Computed values

## Cu (111), bare, reaction Ru(EtCp)2 → C14H17Ru* + H* (by C-H scission; Ru(EtCp)2 = bis(ethylcyclopentadienyl)ruthenium) at a full inhibitor layer of butylphosphonic acid (bound by BuPO3H2 → PC4H10O3* + ½ H2; 5.4 per nm²), less one molecule per cell,, A = 1.48 nm² per cell
r2SCAN+rVV10 results
remark: an unconfirmed saddle; the inhibitors move aside, over an unknown barrier; the reference layer relaxed to a lower form
atoms-in-molecules (AIM) charge of the reacting Cu atom at the transition state: 0.17 e
atoms-in-molecules (AIM) charge of the reacting C atom at the transition state: -0.19 e
atoms-in-molecules (AIM) charge of the reacting H atom at the transition state: -0.13 e